Within PBEsol + non-self-consistent spin-orbit coupling on rescaled r2SCAN geometries, Os (P63/mmc) (remark: not checked against measurements) is found to have a ballistic conductance per cross-sectional area of the bulk crystal for [1-100] transport at 300 K of 1.09 ×10¹⁵ S/m².